[harmonic transition-state theory on RPBE//rev-vdW-DF2] reaction Ru(EtCp)(dmpd)* → Ru(EtCp)* + dmpd* on Ru(0001) precovered with 7.5 O per nm², 1.59 nm² cell, dmpd: 2,4-dimethylpentadienyl (remark: the path may rise further; only an estimate, as no saddle converged; may be too fast, as any rise to the separated fragments isn't counted; the reactant is unbound in this method, so this means little): lg(k_fwd/s⁻¹) at 200 °C = -7.7, lg(k_fwd/s⁻¹) at 300 °C = -3.8, lg(k_fwd/s⁻¹) at 400 °C = -1.1
[harmonic transition-state theory on rev-vdW-DF2] the reaction MoO2Cl2* → MoO2Cl* + Cl* on Mo(110) precovered with 5.3 Cl per nm², 1.12 nm² cell (remark: this method missed its lab check on clean surfaces' barriers; the layer rearranges into a higher form than its reference, and a lower one may exist; an adsorbed state may be short-lived; it may split as it lands; may be too fast, as any rise to the separated fragments isn't counted): lg(k_fwd/s⁻¹) at 200 °C = 10.8, lg(k_fwd/s⁻¹) at 300 °C = 11.1, lg(k_fwd/s⁻¹) at 400 °C = 11.4